Simulation summary

HSE06 on r²SCAN geometries gives an O atom (bonded to 1 In, 1 Ga and 1 Zn; 2.75 Å from the defect) at an O vacancy holding one H (charge -1; as H on metal; the missing O was bonded to 2 In and 1 Zn; nearest metals In at 2.1 Å, In at 2.1 Å, Zn at 2.2 Å, Zn at 2.7 Å and Zn at 3.6 Å) in low-density a-InGaZnO4 model with ρ = 4.75 g·cm⁻³ (remark: such values missed their lab check; a learned potential made the glass; metals trap two of the electrons, and in HSE06 such forms are almost never as stable as charge +1) a ¹⁷O NMR quadrupolar coupling parameter C_Q of -5.61 MHz.